Computed values

Compound & Space group & Theory & Volume [Å³/atom] \\
\hline
Zn3CdGe4N8 & P1 & PBEsol & 11.8 \\